First-principles data

Crystal; Space group; System; Theory; Remark; Result
the reaction Si2Cl6* → SiCl2SiCl3* + Cl* on Si-terminated NbSi2(10-12) precovered with 6.5 CH3 per nm²; -; 1.53 nm² cell; harmonic transition-state theory on RPBE//rev-vdW-DF2; "the surface itself rearranges; the layer rearranges into a higher form than its reference, and a lower one may exist; may include a further rebuilding of the surface; no saddle, and the path may rise further; may be too fast, as any rise to the separated fragments isn't counted; the reactant is unbound in this method, so this means little"; "200 °C forward rate constant, log10(k/s⁻¹) -20.9; 300 °C forward rate constant, log10(k/s⁻¹) -15.3; 400 °C forward rate constant, log10(k/s⁻¹) -11.3"
trigonal Pt2Al3; P-3m1, #164; O at a vacancy of Pt near Pt on Al's site, on one Al 2d site; DFT (r2SCAN); -; O offset from the closest perfect-lattice Pt site 1.49 Å